Li₂MoSiN₄ [I4̄] by r2SCAN → electron effective mass mn* (density of states) 0.99 m0, effective density of states at the conduction band edge at 300 K 2.5e+19 per cm³, energy separation to the next conduction band 0.82 eV, valence-band hole effective mass 2.1 m0, DOS effective mass m*_DOS (holes) 7.4 m0, effective density of states in the valence band at 300 K 5e+20 per cm³
Cs₂Na₂NpSe₄ (cesium sodium neptunium selenide) [C2/m] by r2SCAN+rVV10 → electron effective mass mn* (density of states) 13 m0, effective density of states at the conduction band edge at 300 K 1.2e+21 per cm³, CB1–CB2 separation within the CBM spin channel 0.00 eV, energy offset to the CBM of the other spin channel 1.10 eV, valence-band hole effective mass 2.0 m0, DOS effective mass m*_DOS (holes) 2.1 m0
CdNiRhF6 [P-31c] by r2SCAN+U → electron effective mass mn* (density of states) 3.5 m0, effective density of states at the conduction band edge at 300 K 1.7e+20 per cm³, CB1–CB2 separation within the CBM spin channel 0.07 eV, energy offset to the CBM of the other spin channel 0.60 eV, valence-band hole effective mass 7.9 m0, DOS effective mass m*_DOS (holes) 5.0 m0
CsLaMgSe₃ (cesium lanthanum magnesium selenide) [Cmcm] by r2SCAN+rVV10 → electron effective mass mn* (density of states) 0.85 m0, effective density of states at the conduction band edge at 300 K 2e+19 per cm³, energy separation to the next conduction band 0.21 eV, valence-band hole effective mass 2.4 m0, DOS effective mass m*_DOS (holes) 8.7 m0, effective density of states in the valence band at 300 K 6.4e+20 per cm³
RbNa3Cu2As2 [Pm] by r2SCAN → electron effective mass mn* (density of states) 0.28 m0, effective density of states at the conduction band edge at 300 K 3.7e+18 per cm³, energy separation to the next conduction band 0.92 eV, valence-band hole effective mass 0.86 m0, DOS effective mass m*_DOS (holes) 1.4 m0, effective density of states in the valence band at 300 K 4.2e+19 per cm³
CH3N4NaO2 [P21/c] by r2SCAN+rVV10 → electron effective mass mn* (density of states) 12 m0, effective density of states at the conduction band edge at 300 K 1e+21 per cm³, energy separation to the next conduction band 0.00 eV, valence-band hole effective mass 7.5 m0, DOS effective mass m*_DOS (holes) 10 m0, effective density of states in the valence band at 300 K 8.2e+20 per cm³
RbAgPuSe3 [Cmcm] by r2SCAN+rVV10 → electron effective mass mn* (density of states) 7.2 m0, effective density of states at the conduction band edge at 300 K 4.9e+20 per cm³, CB1–CB2 separation within the CBM spin channel 0.00 eV, valence-band hole effective mass 1.8 m0, DOS effective mass m*_DOS (holes) 2.9 m0, effective density of states in the valence band at 300 K 1.3e+20 per cm³
TlCu₂Br₃ (thallium copper bromide) [Cmcm] by r2SCAN+rVV10 → electron effective mass mn* (density of states) 0.58 m0, effective density of states at the conduction band edge at 300 K 1.1e+19 per cm³, energy separation to the next conduction band 0.44 eV, valence-band hole effective mass 2.8 m0, DOS effective mass m*_DOS (holes) 4.3 m0, effective density of states in the valence band at 300 K 2.2e+20 per cm³
KAgMoCl6 [P-31c] by r2SCAN+U+rVV10 → electron effective mass mn* (density of states) 0.79 m0, effective density of states at the conduction band edge at 300 K 1.8e+19 per cm³, CB1–CB2 separation within the CBM spin channel 0.00 eV, energy offset to the CBM of the other spin channel 1.71 eV, valence-band hole effective mass 4.9 m0, DOS effective mass m*_DOS (holes) 3.8 m0
Fr₂YAgF₆ (francium yttrium silver fluoride) [Fm3̄m] by r2SCAN → electron effective mass mn* (density of states) 0.47 m0, effective density of states at the conduction band edge at 300 K 8.1e+18 per cm³, energy separation to the next conduction band 2.65 eV, valence-band hole effective mass 4.5 m0, DOS effective mass m*_DOS (holes) 22 m0, effective density of states in the valence band at 300 K 2.5e+21 per cm³
YScSe₃ (yttrium scandium selenide) [C2/m] by r2SCAN+rVV10 → electron effective mass mn* (density of states) 0.93 m0, effective density of states at the conduction band edge at 300 K 2.2e+19 per cm³, energy separation to the next conduction band 0.50 eV, valence-band hole effective mass 0.46 m0, DOS effective mass m*_DOS (holes) 0.50 m0, effective density of states in the valence band at 300 K 9e+18 per cm³
ZnMnGeO₄ [Pnma] by r2SCAN+U → electron effective mass mn* (density of states) 0.33 m0, effective density of states at the conduction band edge at 300 K 4.8e+18 per cm³, CB1–CB2 separation within the CBM spin channel 1.48 eV, valence-band hole effective mass 21 m0, DOS effective mass m*_DOS (holes) 16 m0, effective density of states in the valence band at 300 K 1.7e+21 per cm³
CsAg₃Se₂ (cesium silver selenide) [C2/m] by r2SCAN+rVV10 → electron effective mass mn* (density of states) 0.19 m0, effective density of states at the conduction band edge at 300 K 2.2e+18 per cm³, energy separation to the next conduction band 1.15 eV, valence-band hole effective mass 0.67 m0, DOS effective mass m*_DOS (holes) 2.1 m0, effective density of states in the valence band at 300 K 7.7e+19 per cm³
Cu3VSeS3 [R3m] by r2SCAN → electron effective mass mn* (density of states) 4.4 m0, effective density of states at the conduction band edge at 300 K 2.3e+20 per cm³, energy separation to the next conduction band 0.08 eV, valence-band hole effective mass 0.87 m0, DOS effective mass m*_DOS (holes) 1.6 m0, effective density of states in the valence band at 300 K 4.9e+19 per cm³
NASICON-type CaHf₄(PO₄)₆ by r2SCAN → electron effective mass mn* (density of states) 7.5 m0, effective density of states at the conduction band edge at 300 K 5.2e+20 per cm³, energy separation to the next conduction band 0.19 eV, valence-band hole effective mass 12 m0, DOS effective mass m*_DOS (holes) 9.9 m0, effective density of states in the valence band at 300 K 7.8e+20 per cm³
Gd₂W₄O₁₅ (gadolinium tungsten oxide) [P1̄] by r2SCAN → electron effective mass mn* (density of states) 11 m0, effective density of states at the conduction band edge at 300 K 8.8e+20 per cm³, CB1–CB2 separation within the CBM spin channel 0.01 eV, valence-band hole effective mass 13 m0, DOS effective mass m*_DOS (holes) 12 m0, effective density of states in the valence band at 300 K 1e+21 per cm³
TlMn(SeO4)2 [C2/m] by r2SCAN → electron effective mass mn* (density of states) 7.6 m0, effective density of states at the conduction band edge at 300 K 5.2e+20 per cm³, CB1–CB2 separation within the CBM spin channel 1.76 eV, valence-band hole effective mass 10 m0, DOS effective mass m*_DOS (holes) 13 m0, effective density of states in the valence band at 300 K 1.1e+21 per cm³
KTaCl₂F₄ [P4₂/mcm] by r2SCAN → electron effective mass mn* (density of states) 15 m0, effective density of states at the conduction band edge at 300 K 1.4e+21 per cm³, energy separation to the next conduction band 0.00 eV, valence-band hole effective mass 9.0 m0, DOS effective mass m*_DOS (holes) 19 m0, effective density of states in the valence band at 300 K 2e+21 per cm³
Li₂PbSiS₄ [I4̄2m] by r2SCAN → electron effective mass mn* (density of states) 2.3 m0, effective density of states at the conduction band edge at 300 K 8.6e+19 per cm³, energy separation to the next conduction band 0.45 eV, valence-band hole effective mass 0.59 m0, DOS effective mass m*_DOS (holes) 2.6 m0, effective density of states in the valence band at 300 K 1e+20 per cm³
Ti₄O₇ (titanium oxide) [P1] by r2SCAN+U → electron effective mass mn* (density of states) 5.7 m0, effective density of states at the conduction band edge at 300 K 3.4e+20 per cm³, CB1–CB2 separation within the CBM spin channel 0.04 eV, valence-band hole effective mass 27 m0, DOS effective mass m*_DOS (holes) 14 m0, effective density of states in the valence band at 300 K 1.3e+21 per cm³
Cs₃VBr₆ (cesium vanadium bromide) [R3̄c] by r2SCAN+U+rVV10 → electron effective mass mn* (density of states) 8.5 m0, effective density of states at the conduction band edge at 300 K 6.3e+20 per cm³, CB1–CB2 separation within the CBM spin channel 0.00 eV, energy offset to the CBM of the other spin channel 1.24 eV, valence-band hole effective mass 13 m0, DOS effective mass m*_DOS (holes) 10 m0
KLi₂NbSe₄ (potassium lithium niobium selenide) [I4̄2m] by r2SCAN+rVV10 → electron effective mass mn* (density of states) 1.6 m0, effective density of states at the conduction band edge at 300 K 5e+19 per cm³, energy separation to the next conduction band 0.05 eV, valence-band hole effective mass 1.4 m0, DOS effective mass m*_DOS (holes) 1.4 m0, effective density of states in the valence band at 300 K 4.1e+19 per cm³
ordered BaSr₁.₅Ca₀.₅MgSi₂O₈ [Pm] by r2SCAN → electron effective mass mn* (density of states) 0.44 m0, effective density of states at the conduction band edge at 300 K 7.2e+18 per cm³, energy separation to the next conduction band 0.38 eV, valence-band hole effective mass 4.3 m0, DOS effective mass m*_DOS (holes) 7.4 m0, effective density of states in the valence band at 300 K 5.1e+20 per cm³
Ba₄PuCl₁₀ (barium plutonium chloride) [I4/m] by r2SCAN+rVV10 → electron effective mass mn* (density of states) 0.66 m0, effective density of states at the conduction band edge at 300 K 1.3e+19 per cm³, CB1–CB2 separation within the CBM spin channel 0.23 eV, energy offset to the CBM of the other spin channel 0.11 eV, DOS effective mass m*_DOS (holes) 19 m0, effective density of states in the valence band at 300 K 2.1e+21 per cm³